Simulation summary

Task: estimate the r2SCAN+rVV10 result for Ta2Mo2S3Se5 in P3m1, trigonal.
Answer: density of states N(E) averaged over approximately EF ± 0.4 eV 0.357 states/eV per atom

Task: estimate the DFT (r2SCAN) result for a (001)-oriented film of Ba2CoN2 (around 13 Å in thickness, indices relative to the ordered structure's axes, outermost N exchanged for P).
Answer: theoretical bandgap energy 0.00 eV

Q: What does DFT (r2SCAN) give for a neutral vacancy on the zirconium sublattice (V_Zr) in ordered Hf0.5Zr0.5Fe2 in F-43m, cubic (24 atoms per supercell)?
A: The mean radial shift ⟨Δr⟩ of the defect's first neighbours (negative if inward) is -0.051 angstrom and the largest atomic shift in the host crystal is 0.264 angstrom.

Q: What does hybrid DFT (HSE06) give for Ca2Al7Ga in C222?
A: The density of states N(E) averaged over approximately EF ± 0.4 eV is 0.257 states/eV per atom.

Q: What does DFT (PBEsol) give for Mn4CoAl5(110) surface in P4/mmm, tetragonal (5.8 Å thin film)?
A: The surface energy per unit area is 2.26 J m⁻².

Q: What does DFT (PBEsol) give for magnesium incorporated on the indium sublattice (Mg_In) in InSnBi in F-43m, cubic (site fraction 1/8)?
A: The substitution energy is -0.09 eV.

Task: estimate the DFT (r2SCAN) result for NbWCN in Cm, monoclinic.
Answer: unit-cell parameter a 7.642 angstrom, lattice constant b 2.941 angstrom and lattice parameter c 7.655 angstrom

Task: estimate the vdW-DF2 result for SrAu2SnS4(100) surface in I222, orthorhombic (6.5 Å thin film).
Answer: ionization potential (IP) 6.14 eV